Simulation summary

As2O3 (No. 43), two-dimensional crystal, 1 monolayer | r²SCAN+rVV10 (remark: doubtful: it includes the strain energy of another functional's geometry) | formation energy from the elements -1.27 eV per atom
Ge2W (001) surface (No. 139), slab thickness = 16.4 Å | PBEsol | electron work function 4.52 eV
β-HNi | PBEsol | formation energy from the elements -0.15 eV per atom [observed: formation enthalpy -4.4 kJ/mol]
Na4ZrCO6 (C2), (100) surface, 14.0 Å film | PBE | mean nearest-neighbor separation 1.825 angstrom | slab thickness between the outermost nuclei 12.45 angstrom | minimum interatomic distance 1.285 angstrom